First-principles data

Crystal, Space group, Case, Theory, Remark, Energy of substitution [eV]
Ba₂Se₃, "I4₁md, no. 109", "Cl substituting for Se (5-fold site), substitution level 1/18", SOGGA, doubtful: it includes the strain energy of another functional's geometry, -1.4
ScHfPt4Al2, P-6m2, "Nb substituting for Hf, 1 in 4", HSE06, doubtful: it includes the strain energy of another functional's geometry, 1.5
Co₇Ga, "Fm3̄m, no. 225", "Sn substituting for Ga, substitution level 1/4", r2SCAN, -, 1.2
La₄Ni₃Sb₈, "Fmm2, no. 42", "Cd substituting for Sb (site 3 of 3), substitution level 1/16", r2SCAN+SOC, doubtful: it includes the strain energy of another functional's geometry, 1.7
Y₂Rh₃Au, "R3̄m, no. 166", "Ni substituting for Au, substitution level 1/4", HSE06, -, 0.2
Ra2ScSbO6, Fm-3m, "Ti substituting for Sc, 1 in 4", LDA, -, 2.4
InAsS₃, "Pnma, no. 62", "Sb substituting for As, substitution level 1/8", SevenNet-0+D3(BJ) (machine-learned potential), -, -0.6
In₂AlAs₃, "P6₃mc, no. 186", "Cd substituting for In (site 1 of 2), substitution level 1/16", r2SCAN+D3(BJ), -, 0.9